Simulation summary

According to LAK on r²SCAN geometries, an O atom (bonded to 3 Ga; 2.50 Å from the defect) at an O vacancy holding one H (charge -1; as H on metal; the missing O was bonded to 1 Ga and 2 Zn; nearest metals Ga at 1.7 Å, Zn at 1.9 Å, Zn at 2.1 Å, Ga at 3.2 Å and Ga at 3.6 Å) in InGaZnO₄ in the amorphous phase (remark: such values missed their lab check; a learned potential made the glass; it may ionize in a larger cell; metals trap two of the electrons, and in HSE06 such forms are almost never as stable as charge +1) has a quadrupole coupling C_Q of ¹⁷O of 4.03 MHz.